DFT results

formula; space group; case; method; remark; result
AgAlSn₂O₆; P4/mmm; -; GGA-PBE; doubtful; density of states N(E) averaged over approximately EF ± 0.2 eV 0.136 states/eV per atom
KSrFe₄As₄; C2/m; -; GGA-PBE; -; density of states N(E) averaged over approximately EF ± 0.2 eV 0.882 states/eV per atom
Ti6BSnSi; P-6; -; BLYP; -; density of states N(E) averaged over approximately EF ± 0.2 eV 0.712 states/eV per atom
ZrTi2N3; I4/mmm; +2% biaxial strain in the (001) plane; LDA; -; "density of states N(E) averaged over approximately EF ± 0.2 eV 0.389 states/eV per atom; strain energy 16.56 meV atom⁻¹; mean biaxial stress (tension positive) 12.70 GPa"
CoRuGeSi; P2₁; -; GGA-PBE; doubtful; density of states N(E) averaged over approximately EF ± 0.2 eV 0.363 states/eV per atom
rock-salt GeC; Fm-3m; -; GGA-PBE; doubtful; density of states N(E) averaged over approximately EF ± 0.2 eV 0.435 states/eV per atom
ordered HgSe₀.₅Te₀.₅; C2/m; -; LDA; -; density of states N(E) averaged over approximately EF ± 0.2 eV 0.456 states/eV per atom
TaNb3C2N2; I4/mmm; -; vdW-DF-cx; -; density of states N(E) averaged over approximately EF ± 0.2 eV 0.422 states/eV per atom
L12 Cu3Ag; Pm-3m; +1% biaxial strain in the (001) plane; r²SCAN; -; "density of states N(E) averaged over approximately EF ± 0.2 eV 0.268 states/eV per atom; strain energy 0.780 meV atom⁻¹; mean biaxial stress (tension positive) 1.119 GPa"
MgZr₃; Pm3̄m; -; GGA-PBEsol; -; "density of states N(E) averaged over approximately EF ± 0.2 eV 1.036 states/eV per atom; modulus of rigidity (Hill average) 45.01 GPa; polycrystalline Young's modulus (Hill) 114.9 GPa; elastic stiffness constant C11 127.5 GPa; elastic stiffness constant C12 64.79 GPa; elastic stiffness constant C44 57.33 GPa"
AuZnP3; C2/m; +3% uniaxial strain along [100]; LDA; -; density of states N(E) averaged over approximately EF ± 0.2 eV 0.232 states/eV per atom
TaWS₂Se₂; P3m1; biaxial ε∥ = -2.4%, (0001) plane; GGA-PBE; -; density of states N(E) averaged over approximately EF ± 0.2 eV 0.443 states/eV per atom